compound, space group, case, functional, remark, result
zirconium trialuminide, I4/mmm, "D023 structure, in tension along [110], other stresses relaxed", r²SCAN, -, true tensile stress σ at ε = 1% 2.35 GPa; true tensile stress σ at ε = 2.5% 5.50 GPa; true tensile stress σ at ε = 5% 9.86 GPa; true tensile stress σ at ε = 7.5% 13.1 GPa; true tensile stress σ at ε = 10% 15.4 GPa; true tensile stress σ at ε = 12.5% 16.9 GPa
"hydroxylated bixbyite In2O3(111), with 3.4 bridging OH per nm²", -, "reaction O-H* + ZrCl4 → O-ZrCl3* + HCl (first ligand exchange), 1.78 nm² cell", RPBE//r2SCAN+rVV10, r2SCAN+rVV10 missed its lab check on barriers; no saddle was found, E_a (from the adsorbed state) 1.60 eV
F/AlN(0001) at θ = 0.75 F per surface Al, -, "Cl atom (in ClH2Si; bonded to Si, and to Al of the surface) of reacted SiH2Cl2 (split into ClH2Si (on Al and F) and Cl (on Al)), coverage 1.00 per nm²", PBEsol ΔSCF on r2SCAN+rVV10 geometries, not checked against measurements; the slab has an unscreened polarization field; other products may be lower, Cl 2p3/2 BE shift (reference: Cl attached to Si in SiH₂Cl₂ vapor) 0.59 eV
SiH₂Cl₂ adsorbed on GaN(0001) with 3/4 ML F (three F per four top Ga atoms), -, "coverage 0.95 per nm², intact", HSE06-D3//r2SCAN+rVV10, "not checked against measurements; the slab has an unscreened polarization field; at best metastable, as a reacted form is lower in r2SCAN+rVV10; a bond of the surface opens", adsorption energy E_ads (negative = exothermic) -1.69 eV
beryllium telluride, F4̄3m, "in tension along [100], other stresses relaxed", RPBE, the same calculation in r2SCAN missed its lab check; in r2SCAN an instability sets in before the peak, "theoretical tensile strength, taken at the first true-stress peak 22.4 GPa"
Nb on Ta's site in amorphous Ta39Al14N47, -, mean over sites, RPBE on r2SCAN geometries, not checked against measurements; a learned potential made the glass; sites were chosen for an easy hop of the host's atom, "impurity–vacancy binding energy with a neighboring V_Ta (positive values mean attraction) -0.12 eV; migration barrier into a neighboring Ta vacancy 1.36 eV; ΔQ relative to Ta self-diffusion (ΔE_m − E_b, vacancy mechanism, E_b > 0 for attraction) 0.04 eV"
reaction Si2Cl6* → 2 SiCl3* on Ni-terminated δ-Ni2Si(100) (axes b < a < c) precovered with 1.9 PF3 per nm², -, 1.05 nm² cell, harmonic transition-state theory on r2SCAN+rVV10//rev-vdW-DF2, "the same calculation in rev-vdW-DF2 missed its lab check on clean surfaces' barriers; close to its periodic image, so may depend on the cell's size; only an estimate, as no saddle converged", "lg(k_fwd/s⁻¹) at 200 °C 5.8; lg(k_fwd/s⁻¹) at 300 °C 6.9; lg(k_fwd/s⁻¹) at 400 °C 7.8; log10 of the reverse rate constant in s⁻¹ at 300 °C, per site at unit coverages -13.1"
beta-gallia, -, "N on the O site paired with the Ga self-interstitial, in its lowest form at each charge", HSE06, a charge isn't stable at this strain; not checked against measurements, "ΔE_f (q = 0) at a hydrostatic volume change ΔV/V_0 = +1.5% -368 meV; strain-induced shift in formation energy under +2% in-plane biaxial strain on (001), charge state q = 0 -579 meV; ΔE^f (q = 0, σ ∥ [100], ε = +1%) -66 meV"
monoclinic hafnium dioxide, -, "Ba on the Hf site paired with W on the Hf site, charge -2, spin 1, about C1 symmetry, nucleus: W with 7 O at 1.94 to 2.27 Å, part of the defect and with the most spin", HSE06, "transition-metal guests' couplings missed their lab check; much of the isotropic part may be the PAW potential's error; the PAW potential made test molecules' isotropic parts too large; the orbital term is left out, and may be large; the isotropic part lacks core polarization; in a test radical the isotropic part was over 25% off the all-electron value", tungsten-183 isotropic HFCC -174 MHz
polar orthorhombic (Pca21) ZrO2 with Al on 12.5% of the cation sites and compensating vacancies on 3.12% of the O sites, -, "(001) film at +2% biaxial strain, one quasi-random Zr28Al4O62 cell", r2SCAN+rVV10, not checked against measurements; the polar phase is strongly distorted; a more distorted form of the stress-free polar phase is lower, a lattice parameter 5.382 Å; b-axis lattice constant 5.115 Å; unit-cell dimension along the c axis 5.009 Å
reconstructed clean β-Si₃N₄(0001) surface after adsorption of 9.3 H/nm², -, "reaction 1/2 H2(g) → H(surface), 1.50 nm² cell", rev-vdW-DF2//r2SCAN+rVV10, "not checked against measurements; a rebuilt layer, which a real surface needn't reach; its edge-sharing tetrahedra may be unusually reactive", "avg. reaction energy, zero to current coverage -1.16 eV; mean ΔE_rxn from 5.3 nm⁻² up to this coverage -1.12 eV"
zirconium disilicide, Cmcm, "La on the Si site, the lowest of the inequivalent sites, rich limits set by the pure elements or spontaneous vacancies, ignoring other compounds", r²SCAN, not checked against measurements, heat of solution of bulk lanthanum at the Zr-rich limit 2.66 eV; heat of solution of bulk lanthanum at the Si-rich limit 3.46 eV
H interstitial near where Al₂O₃ meets the (0001) face of Al₀.₂₅Ga₀.₇₅N, -, "4.8 Å into the amorphous Al2O3 from interface 1, the Ga face, (0001), of Al0.25Ga0.75N against Al2O3, bonded to 1 O at charge +1, bonded to 1 Al at charge -1", TASK, "one site in one model; the H stays a proton, with its electrons on the stack's own atoms; the same calculation in HSE06 missed its lab check", defect effective U parameter centered on charge state 0 -3.35 eV
rhombohedral lanthanum aluminum oxide, R3̄c, "Mn on the Al site, net spin 4 μB at charge 0 and 5 μB at charge -1", HISS, -, total mass-weighted distortion ΔQ (0/-1) 2.81 amu^½ Å; maximum atomic displacement between charge states 0 and -1 0.17 Å
amorphous SiO₂ surface with 4.1 OH groups per nm², -, "band of the symmetric C-H stretch of CH3 bonded to O (the higher in wavenumber of 2 such; one mode per cell) at the reacting site after the step O-H* + O-Hf(OMe)3* → (O)2Hf(OMe)2* + MeOH (earlier: Hf(OMe)4 monomer binds at O-H and loses OMe as MeOH), 1.5 nm² cell", GGA-PBEsol, "such values missed their lab check in r2SCAN+rVV10; one small patch, and a learned potential made the glass; the product may have lower forms", wave number (harmonic) 2921 1/cm
hafnon (hafnium orthosilicate), -, "Al on the Si site paired with B on the Si site, charge -1, spin 1/2, about Cs symmetry, nucleus: O with 1 B at 1.45 Å and 2 Hf at 2.13 to 2.25 Å, 2.5 Å from the atom with the most spin, mean of 2 alike", HSE06, -, isotropic part of the ¹⁷O hyperfine tensor -3.79 MHz; anisotropic part b of the ¹⁷O hyperfine interaction (A∥ = a_iso + 2b) -7.87 MHz; C_Q(¹⁷O) -4.07 MHz; nuclear quadrupole coupling asymmetry η 0.50; spin density integrated over the atom's Voronoi cell 0.043 electrons; local s-channel spin population (PAW-sphere projection) 0.001 electrons
bilayer of ZrSSe (S-Zr-Se from the bottom) on GaSe midway between AbbA BcA and AbbA CaB stacking, -, "sites lettered from the bottom, anions in capitals, strained to a common lattice", HSE06-D3(BJ) on r2SCAN+rVV10 geometries, "not checked against measurements; sensitive to the layer spacing, which this method didn't relax", ΔE_stack (reference: AbbA BcA) 27.90 meV per unit cell
cubic yttrium(III) oxide, Ia3̄, "diffusion of Y-site Hf via Y vacancies, path: the lowest for long-range travel, charge -2", r²SCAN, a rival form or path lies close; not checked against measurements, "lowest eigenvalue of the saddle-point elastic dipole tensor relative to the orientation-averaged ground state (positive for lattice expansion) -4.9 eV; intermediate principal component of the activation elastic dipole, saddle point minus orientation-averaged ground state (positive if it expands the crystal) 7.3 eV; max. principal value of the migration dipole tensor, transition state minus orientational average of the ground state (> 0 for expansion) 16.5 eV"
amorphous phase of In-Ga-Zn-O with 2:1:3 cation stoichiometry, -, "Zn atom (bonded to 3 O; to 4 O without the defect; 1.77 Å from the defect) at an O vacancy (charge 0; the missing O was bonded to 2 In and 2 Zn; nearest metals In at 1.6 Å, Zn at 1.8 Å, In at 2.3 Å, Zn at 2.5 Å and Zn at 3.4 Å)", r²SCAN, such values missed their lab check; a learned potential made the glass, C_Q(⁶⁷Zn) 25.3 MHz; asymmetry parameter of the nuclear quadrupole interaction 0.68
antipolar orthorhombic (Pbca) ZrO2 with Ti on 12.5% of the cation sites, -, "clamped to the polar phase's (111) plane at +2% biaxial strain, in its own lowest orientation, one quasi-random Zr28Ti4O64 cell", HSE06 on r2SCAN+rVV10 geometries, not checked against measurements, calculated E_gap (counting any defect levels) 4.45 eV
reaction AlH3(N(CH3)3)* → AlH3* + N(CH3)3* on Ir(111) precovered with 3.1 acac per nm², -, "1.61 nm² cell, acac: acetylacetonate", harmonic transition-state theory on optB88-vdW//rev-vdW-DF2, "the same calculation in rev-vdW-DF2 missed its lab check on clean surfaces' barriers; the layer has a lower arrangement that the search missed; the barrier may be far too high, as the path may not begin at the reactant's lowest pose; the layer rearranges into a higher form than its reference, and a lower one may exist; the search may have missed a lower arrangement of the layer; any barrier to entering the layer is left out; only an estimate, as no saddle converged; may be too fast, as any rise to the separated fragments isn't counted", "log10 of the reactive sticking probability at 300 °C, assuming no blocking by the layer 0.0"
surface step MoCl₄* + SiI₃* → MoCl₃* + SiClI₃* on the silicon-terminated (110) face of Mo₅Si₃, -, -, r2SCAN+rVV10//rev-vdW-DF2, this method puts whole depositions too far uphill; a bond is so stretched that an adsorbate may be little more than its pieces, energy of reaction with all species adsorbed separately -1.19 eV
clean monoclinic ZrO₂(1̄11), -, "ordered monolayer of the alcohol C10H5F17O (R-OH → RO* + H*, R = 1H,1H,2H,2H-perfluorodecyl, H* on a surface anion), 3.38 molecules per nm², 3 per cell", rev-vdW-DF2, "this kind of calculation missed its lab check; such tilts were far too large; protons moved, so the layer isn't quite the equation's product", average tail tilt angle from the surface normal 35 °
hydroxyl-covered (0001) face of alpha-Al₂O₃ bearing 15.3 bridged OH groups per square nanometre, -, "Sb atom (in C4H12N2Sb; bonded to 2 N, and to O of the surface) of the adsorbed product of the step O-H* + Sb(NMe2)3 → O-Sb(NMe2)2* + HNMe2, coverage 0.73 per nm²", PBEsol ΔSCF on r2SCAN+rVV10 geometries, "its lab check passed, but had no case like this; its calibration, in a metal, may not carry over; the product may have lower forms; less sure, as electrons probably drifted into a level that the hole pulls down", "Sb 3d5/2 binding energy (referenced to the vacuum level of the adsorbate-free surface, calibrated to one measured line) 533.99 eV"
the product complex of the gas-phase protolysis Cu(P(CH3)3)Cp + HCOOH → Cu(P(CH3)3)(HCOO) + CpH, -, singlet, PBE0-D3(BJ)//ωB97X-D3(BJ), not checked against measurements, enthalpy change from the free reactants at 298 K -48.4 kJ/mol
"(Ca, Hf) co-substituted perovskite BaTiO₃ (1 Ca on Ba sites and 1 Hf on Ti sites per 8 formula units)", -, "one quasi-random cell, stress-free, space group R3m, pseudocubic axes a ≤ b ≤ c", r2SCAN+rVV10, not checked against measurements, unit cell parameter a 4.012 Å; b-axis length 4.012 Å; length of lattice vector c 4.012 Å; formula unit volume V_fu 64.56 Å^3; mean interoctahedral B–X–B bond angle 172.6 °; maximum deviation from 90° of the angles between lattice vectors 0.2 °
amorphous phase of In-Ga-Zn-O with 1:2:1 cation stoichiometry, -, "O atom (bonded to 2 Ga and 1 Zn; 3.55 Å from the defect) at interstitial H (charge +1; as a hydroxyl; nearest metals Ga at 2.4 Å, Ga at 2.4 Å, Zn at 2.6 Å, Zn at 2.7 Å and In at 2.8 Å)", LAK on r2SCAN geometries, such values missed their lab check; a learned potential made the glass, electric quadrupole coupling constant C_Q of the O-17 nucleus 5.42 MHz
a-InGaZnO₄, -, "Zn atom (neighbours O at 2.08, 2.13, 2.15 and 2.15 Å; H at 1.58 Å; nearest metal Zn at 2.73 Å; 1.58 Å from the defect) at an O vacancy with one H 2.7 Å away (charge -1; as H on metal; the missing O was bonded to 1 In and 3 Zn; the metals nearest to the vacant site are In at 1.4 Å, Zn at 2.2 Å, Zn at 2.4 Å, Zn at 3.0 Å and In at 3.2 Å)", HSE06 on r2SCAN geometries, "such values missed their lab check; a learned potential made the glass; metals trap two of the electrons, and in HSE06 such forms are almost never as stable as charge +1; includes a lasting rearrangement of the glass", C_Q(⁶⁷Zn) -24.6 MHz; asymmetry parameter of the nuclear quadrupole interaction 0.77
hexagonal La2O3, P-3m1, "Si on La's site next to Zr on La's site, charge +1, spin 1/2, about Cs symmetry, nucleus: La with 7 O at 2.37 to 2.72 Å, 5.76 Å from the atom with the most spin, mean of 2 alike", r2SCAN on HSE06 geometries, hardly checked against measurements for such a metal; this charge is never the stable one; the isotropic part lacks core polarization, isotropic HFCC for lanthanum-139 8.18 MHz; lanthanum-139 axial hyperfine parameter b (with A∥ = a + 2b) 0.32 MHz
monolayer WS2 on a polar monolayer of CuBiP2S6, -, "2×2 on 1×1 cells, the polar layer strained to fit, the polar layer's dipole away from WS2, which lies on its side without the Cu", rev-vdW-DF2, not checked against measurements; this method probably binds layers somewhat too strongly, interlayer binding energy 16.79 meV/Å^2
a-GaZnO (Ga:Zn = 2:1), -, "O atom (neighbours Zn at 1.86 Å (which has 3 O), Ga at 1.90 Å (4 O), Ga at 1.90 Å (4 O); 3.92 Å from the defect) at an O vacancy (charge +2; the missing O was bonded to 2 Ga and 1 Zn; nearest metals Ga at 2.0 Å, Ga at 2.3 Å, Zn at 2.5 Å, Ga at 3.1 Å and Ga at 3.4 Å)", LAK ΔSCF on r2SCAN geometries, "not checked against measurements; a learned potential made the glass; includes a lasting rearrangement of the glass; without the cell's charged background, about 0.2 eV higher per unit of positive charge", O 1s core-level binding energy shift relative to the O average in the defect-free film 0.65 eV
O at an interstitial site in amorphous In-Zn oxide (In:Zn = 1:2 at. ratio), -, "at a site where it rests at charge 0 as a peroxide ion, with O bonded to Zn at 1.97 Å, Zn at 2.08 Å, and O bonded to In at 2.13 Å, In at 2.23 Å, Zn at 2.42 Å", HSE06, "a learned potential made the glass; not checked against measurements, and a related check on crystals missed; a single hole may be bound too weakly; one site in one model; includes a lasting rearrangement of the glass", effective correlation energy U -0.73 eV